Computed values

[r2SCAN+rVV10] monoclinic barium platinum arsenide BaPtAs₂ [P2/m, monoclinic]: elastic modulus c11 = 94.2 GPa, elastic modulus c12 = 61.4 GPa, elastic modulus c13 = 42.3 GPa, elastic modulus c22 = 194 GPa, elastic modulus c23 = 39.7 GPa, elastic modulus c33 = 77.5 GPa
[DFT (r2SCAN)] monoclinic Ag₂HgSiSe₂S₂ [C2, monoclinic]: elastic modulus c44 = 15.5 GPa, elastic modulus c55 = 13.5 GPa, elastic modulus c66 = 19.2 GPa, elastic modulus c15 = -4.4 GPa, elastic modulus c25 = -0.8 GPa, elastic modulus c35 = 4.1 GPa